## Ru(0001) (clean surface), reaction [C5H5N]* + Ru(dmbd)(CO)3 → [C5H5N]Ru(dmbd)(CO)2* + CO (Ru(dmbd)(CO)3 = tricarbonyl(2,3-dimethylbutadiene)ruthenium) at a full inhibitor layer of pyridine (bound by pyridine → pyridine*; 2.5 per nm²), lateral cell area: 1.57 nm²
r2SCAN+rVV10 results
remark: not checked against measurements
final-state energy with products adsorbed, relative to reactants at infinite separation: 0.56 eV
reaction energy including product desorption, relative to the separated reactants: 0.79 eV